DFT results

At the DFT (r2SCAN) level, Zr₄AuC₂As (P6̄m2) shows a ΔE_f of -0.95 eV/atom.